Calculated properties

According to DFT (PBE), LiCuH2 (space group I-42d) has a density of 3.521 g/cm³, a mean distance to the nearest neighbour of 1.728 Å, a lattice constant a of 4.265 Å, a lattice constant c of 7.518 Å and a shortest distance from Cu to another atom of 1.674 Å. According to rVV10, B1 lead sulfide has a density of 7.248 g/cm³, a mean distance to the nearest neighbour of 3.015 Å, a lattice constant a of 6.030 Å and a mean distance from the Pb site to its 3 nearest neighbours of 3.015 Å. In experiments on it, the density is 7.6 g/cm³ (galena) and a = 5.936 Å (halite, 298 K). At the DFT (PBE) level, trigonal Mg4As2O9 (space group #165) shows a density of 4.258 g/cm³, a mean distance to the nearest neighbour of 1.902 Å, a lattice constant a of 5.068 Å, a lattice constant c of 13.71 Å and a mean distance from the As site to its 6 nearest neighbours of 1.891 Å. According to DFT (PBE), trigonal Ge2V3C3Sn2 (space group #156) has a density of 5.587 g/cm³, a mean distance to the nearest neighbour of 2.116 Å, a lattice constant a of 3.398 Å, a lattice constant c of 16.98 Å and a mean distance from the V site to its first shell of neighbours of 2.070 Å.